Calculated properties

Calculations on the Ru-C pair (Ru on Cu's site and interstitial C) in Cu [Fm-3m] (108-site supercell, 1.84 Å apart, sharing 4 host neighbours, C beside 5 Cu) with r2SCAN yield a relaxation volume change ΔV_rel on pairing of 0.4 Å3, a maximum displacement d_max of the host atoms of 0.15 Å, a Bader charge on Ru of 0.00 e, a d_min(Ru-Cu) of 2.53 Å, an off-centre shift of ruthenium relative to its lattice site of 0.09 Å and a Bader charge on C of -0.86 e. With r2SCAN, we obtain for the Cu-F complex (substitutional Cu and off-center substitutional F on two Al sites) in Al [Fm-3m] (108-site supercell, 4.51 Å apart, on lattice sites 4.88 Å apart, sharing 1 host neighbour, F beside 3 Al) a relaxation volume change ΔV_rel on pairing of 1.0 Å3, a maximum displacement d_max of the host atoms of 0.23 Å, a Bader charge on Cu of -0.87 e, a d_min(Cu-Al) of 2.68 Å, an off-centre shift of copper relative to its lattice site of 0.13 Å and a Bader charge on F of -1.04 e.